First-principles data

- KNbO₃/PbZrₓSn₁₋ₓO₃ (x = 0.75) interface grown on KNbO₃(001): a dielectric-dependent hybrid with spin–orbit coupling (remark: this method failed a lab check: barrier for electrons) conduction band offset ΔE_c (positive if lower in KNbO₃) 0.781 eV
- hexagonal MoS₂(0001)/CaO₂(001) stack: r2SCAN+rVV10 interface separation energy 0.357 J m-2, shortest nearest-neighbour distance across the interface 2.96 Å, dipole potential step across the interface 0.265 eV
- corundum-structured Al₂O₃(0001) covered by Al(111): r2SCAN+rVV10 (remark: this method failed a lab check: a work of adhesion's change between two substrates) work of interfacial separation per unit area 0.910 J m-2, adhesion work (no more than twice the surface energy of the metal) 0.911 J m-2, contact angle 96.6 °; vs lab value: Al on Al2O3: work of adhesion = 0.95 J/m² (liquid metal, at metal's melting point)
- amorphous ZrO₂ with a Ti₃In metal gate: r2SCAN with HSE06 band edges (remark: a learned potential made the glass; doubtful) E_F − E_v at the interface 4.08 eV
- Co3Sr on amorphous HfSiO4: r2SCAN (remark: a learned potential made the glass) vacuum work function of the separated metal slab 2.53 eV, W_sep (unrelaxed) 1.72 J m-2
- β-(InₓGa₁₋ₓ)₂O₃ (x = 0.25)/β-Al₀.₂₅In₀.₂₅Ga₁.₅O₃ interface grown on β-In₀.₅Ga₁.₅O₃(010): a dielectric-dependent hybrid with spin–orbit coupling conduction band offset ΔE_c (positive if lower in β-In₀.₅Ga₁.₅O₃) 0.362 eV, computed band gap of β-In₀.₅Ga₁.₅O₃ 4.40 eV, computed band gap of β-Al₀.₂₅In₀.₂₅Ga₁.₅O₃ 4.74 eV
- Ag(111)/GeSb₂Te₄(0001) stack: r2SCAN+rVV10 shortest nearest-neighbour distance across the interface 2.78 Å, dipole potential step across the interface 0.300 eV
- SrTiO₃(100)/As₂O₅(100) stack: r2SCAN+rVV10 shortest nearest-neighbour distance across the interface 1.73 Å